Simulation summary

[ωB97X-D3(BJ)] the gas-phase oxidative addition CuI + H2 → CuH2I: Hirshfeld charge of Cu in the first reactant = 0.36 e, reacting H–H bond distance in reactant 2 = 0.76 Å, H-H Mayer bond order (reacting bond, second reactant) = 1.00